Calculated properties

| formula | space group | case | functional | remark | result |
|---|---|---|---|---|---|
| Mg3BN3 | P63/m | - | PBEsol+D3(BJ) | - | m_h* (harmonic average over directions) 1.941 m0 |
| TiAg | - | (101) surface slab, about 14 Å thick, with Au for the outermost Ag | r²SCAN-L | - | near-Fermi-level density of states (DOS, window half-width ≈ 0.2 eV) 0.731 states/eV per atom |
| Fe5Co2Rh | I4/mmm | - | DFT (LDA) | - | cell volume per atom 11 A^3/atom |
| MgNiAu6 | P4/mmm | calcium atom occupying a magnesium lattice site, 1 in 4 | mBEEF | - | near-Fermi-level density of states (DOS, window half-width ≈ 0.4 eV) 0.474 states/eV per atom |
| Pd7In | I4/mmm | - | DFT (r2SCAN) | - | a-axis length 3.945 angstrom; lattice constant c 15.85 angstrom; D_calc 11.57 g/cm^3; mean distance to the closest neighbouring atom 2.780 angstrom; closest atom–atom distance 2.777 angstrom |
| Nb8N | P42/mnm | - | HISS | - | near-Fermi-level density of states (DOS, window half-width ≈ 0.4 eV) 0.673 states/eV per atom |
| Ta3NbCr3 | P-6m2 | - | DFT (PBEsol) | - | cell volume per atom 15 A^3/atom |
| Sr3Ag8In3 | C2/m | Zn substituting for In (next to 6 Ag and 2 In), 1 in 6 | hybrid DFT (HSE06) | doubtful: it includes the strain energy of another functional's geometry | substitution energy E_sub 0.3 eV |
| Sc3AsTe3 | P21/m | selenium atom occupying an arsenic lattice site, 1 in 4 | hybrid DFT (HSE06) | - | near-Fermi-level density of states (DOS, window half-width ≈ 0.4 eV) 0.147 states/eV per atom |
| SrAuP(010) surface | Cmc21 | 11.5 Å film | HSE12s | - | calculated band gap 0.5 eV |
| Ca6AuSb2 | - | (10-10) film, about 14 Å thick (on the ordered crystal's own axes), with Sr for the outermost Ca | DFT (PBEsol) | - | work function φ 2.4 eV |
| Ni | Fm-3m | Ga substituting for Ni, 1 in 27 | DFT (PBEsol) | - | near-Fermi-level density of states (DOS, window half-width ≈ 0.4 eV) 1.474 states/eV per atom; degree of spin polarisation around E_F -59.86 %; net spin magnetic moment per cell 14.84 μ_B; largest atomic spin magnetic moment 0.644 μ_B |
| Ca4Ag3Bi8 | P-4m2 | neutral vacant calcium site (11-fold site), 30-atom cell, from the pure elements | BLYP | doubtful: it includes the strain energy of another functional's geometry | E_f 1.6 eV |
| In7AlAs8 | Pmm2 | Si substituting for As (site 5 of 6), 6.25% Si | DFT (r2SCAN) | - | a-axis length 4.248 angstrom; unit-cell edge length b 8.539 angstrom; lattice constant c 12.20 angstrom; average nearest-neighbor distance at the 4-coordinate dopant site 2.590 angstrom; change in average atomic volume -0.195 % |
| Ti6Pt7Al16 | Fm-3m | lead atom occupying an aluminum lattice site (13-fold site), 1 in 16 | DFT (LDA) | - | near-Fermi-level density of states (DOS, window half-width ≈ 0.4 eV) 0.362 states/eV per atom |
| TaW5Mo6 | Immm | neutral Mo vacancy (next to 2 Ta and 6 W), 24-atom cell | rev-vdW-DF2 | - | near-Fermi-level density of states (DOS, window half-width ≈ 0.4 eV) 0.535 states/eV per atom |